Compound & Case & Theory & Remark & Relaxation volume ΔV$_{rel}$ of the 0 charge state [Å3] \\
\hline
ferroelectric orthorhombic HfO$_{2}$ & $\mathrm{Y_{Hf}}$-$\mathrm{Mg_{Hf}}$, energetically preferred configuration in each charge state & DD-r2SCAN & not checked against measurements & 7.6 \\
alpha-quartz SiO$_{2}$ & $\mathrm{F_{i}}$-$\mathrm{Zr_{Si}}$, energetically preferred configuration in each charge state & DD-r2SCAN & not checked against measurements & 28.4 \\